Calculated properties

When the etch step (*O)2SiF2 + F(g) → (*O)SiF3 + *O• (F• breaking the Si-O back bond, from the Si side; once the site has reacted with 1 HF) on α-cristobalite SiO2(101) at a surface fluorine density of 4.9 nm⁻² (lateral cell area of 1.63 nm²) is calculated with ωB97M-V//r²SCAN+rVV10 (remark: r2SCAN+rVV10 missed its lab check on barriers; a barrierless path may exist; semilocal DFT tends to lower or remove radicals' barriers), the activation energy from the adsorbed state is 0.15 eV, the reverse reaction barrier is 0.67 eV and the max_(i<j) (Ej − Ei) along the reaction path is 0.15 eV.